[r2SCAN with half a core hole] low-density non-crystalline InGaZnO4 (mass density 5.53 g/cm³), O atom (neighbours Zn at 1.98 Å (which has 4 O), In at 2.15 Å (6 O), In at 2.40 Å (6 O), In at 2.40 Å (5 O)), defect-free quenched configuration #6, spectral broadening 1 eV, measured ZnO peak used as the energy calibration standard (remark: such values missed their lab check; a learned potential made the glass): onset of the O K-edge absorption (where the cross-section reaches 0.25 Mb) = 530.99 eV, centroid of the O K-edge absorption (over 528 to 548 eV) = 538.26 eV, peak energy of the O K-edge absorption (1st of 2 peaks) = 532.7 eV, peak energy of the O K-edge absorption (2nd of 2 peaks) = 538.5 eV